First-principles data

[r²SCAN] InGaZnO₄ (amorphous, low density, 4.75 g/cm³), O atom (bonded to 1 In, 1 Ga and 1 Zn; to 2 In, 1 Ga and 1 Zn without the defect; 3.45 Å from the defect) at an O vacancy (charge +2; the missing O was bonded to 3 In and 1 Ga; nearest metals In at 2.4 Å, In at 2.6 Å, Ga at 2.7 Å, In at 3.0 Å and Zn at 3.6 Å) (remark: such values missed their lab check; a learned potential made the glass; the structure isn't a minimum in HSE06; includes a lasting rearrangement of the glass; the sign means little, as η is near 1): NQCC C_Q for ¹⁷O = 4.84 MHz, asymmetry parameter η of the electric field gradient tensor = 0.90